Computed values

Formula & Space group & Theory & Result \\
\hline
Ni$_2$RuTa$_2$ & P4/mbm, No. 127 & r2SCAN & mean Ta Bader volume 13.0 Å3; mean Ni Bader volume 13.0 Å3; mean Ru Bader volume 18.0 Å3 \\
CaCe$_2$Rb$_2$S$_6$ & C2/m, No. 12 & r2SCAN+rVV10 & mean Rb Bader volume 28.9 Å3; mean Ca Bader volume 13.7 Å3; mean Ce Bader volume 18.5 Å3; mean S Bader volume 34.8 Å3 \\
B$_2$OsTb & Pnma, No. 62 & r2SCAN & mean Tb Bader volume 14.3 Å3; mean Os Bader volume 18.1 Å3; mean B Bader volume 8.8 Å3 \\
Ga$_{10}$La$_3$Ni & Pmmm, No. 47 & r2SCAN & mean La Bader volume 23.3 Å3; mean Ni Bader volume 14.9 Å3; mean Ga Bader volume 20.1 Å3 \\
Bi$_{12}$Ir$_4$Sn & Im-3, No. 204 & r2SCAN+rVV10 & mean Ir Bader volume 23.0 Å3; mean Sn Bader volume 29.4 Å3; mean Bi Bader volume 28.3 Å3 \\
Ni$_3$O$_8$Te & P2, No. 3 & r2SCAN+U & mean Ni Bader volume 7.5 Å3; mean Te Bader volume 8.5 Å3; mean O Bader volume 10.9 Å3 \\
CrNbO$_6$Ti & P4$_2$nm, No. 102 & r2SCAN+U & mean Cr Bader volume 7.7 Å3; mean Ti Bader volume 6.8 Å3; mean Nb Bader volume 8.8 Å3; mean O Bader volume 12.2 Å3 \\
Ag$_8$ScZn$_2$ & C2/m, No. 12 & r2SCAN & mean Sc Bader volume 11.2 Å3; mean Ag Bader volume 18.5 Å3; mean Zn Bader volume 13.6 Å3 \\
Ge$_6$LaRh$_4$ & I-42m, No. 121 & r2SCAN & mean La Bader volume 20.6 Å3; mean Rh Bader volume 17.9 Å3; mean Ge Bader volume 17.4 Å3 \\
AlBaCuGe$_2$ & I-4m2, No. 119 & r2SCAN & mean Ba Bader volume 25.0 Å3; mean Cu Bader volume 16.5 Å3; mean Al Bader volume 10.2 Å3; mean Ge Bader volume 26.8 Å3 \\
C$_{13}$H$_{14}$ClN$_3$O$_3$Pt & P-1, No. 2 & r2SCAN+rVV10 & mean N Bader volume 10.7 Å3; mean H Bader volume 5.7 Å3; mean Pt Bader volume 21.0 Å3; mean C Bader volume 9.6 Å3; mean O Bader volume 16.1 Å3; mean Cl Bader volume 29.9 Å3 \\
InPd$_6$Pt & C2/m, No. 12 & r2SCAN & mean Pd Bader volume 15.4 Å3; mean Pt Bader volume 17.2 Å3; mean In Bader volume 14.2 Å3 \\
CaLa$_2$Sn$_5$ & Cmcm, No. 63 & r2SCAN & mean Ca Bader volume 15.2 Å3; mean La Bader volume 24.9 Å3; mean Sn Bader volume 33.0 Å3 \\
IrRh$_2$Zn$_5$ & I4/mmm, No. 139 & r2SCAN & mean Rh Bader volume 16.5 Å3; mean Ir Bader volume 18.8 Å3; mean Zn Bader volume 11.1 Å3 \\
Ir$_5$Mo & Cmmm, No. 65 & r2SCAN & mean Mo Bader volume 11.3 Å3; mean Ir Bader volume 15.0 Å3 \\
F$_2$SSeTl$_6$ & P1, No. 1 & r2SCAN+rVV10 & mean Tl Bader volume 30.1 Å3; mean Se Bader volume 31.9 Å3; mean S Bader volume 27.2 Å3; mean F Bader volume 13.8 Å3 \\